DFT results

At the HSE level, a neutral Pt vacancy defect (site 2 of 4) in Ca₂GaPt₇Si₃ [I-4m2] (supercell size: 26 atoms, reference: pure elements) (remark: doubtful: it includes the strain energy of another functional's geometry) shows a ΔEf of 2.69 eV.